Simulation summary

Calculations on In4GaP5 (Cm, #8) (-3% biaxial strain parallel to (010)) with DFT (LDA) yield a volume per atom of 23 A^3/atom.

Calculations on hexagonal LiZnSb with DFT-r2SCAN yield a volume per atom of 20 A^3/atom.

With DFT-r2SCAN, we obtain for GaAl2As3 (P3m1, #156) a volume per atom of 23 A^3/atom.

Calculations on WMo3 (P2/m, #10) (+0.75% biaxial strain parallel to (001)) with EAM (force field) yield a volume per atom of 16 A^3/atom.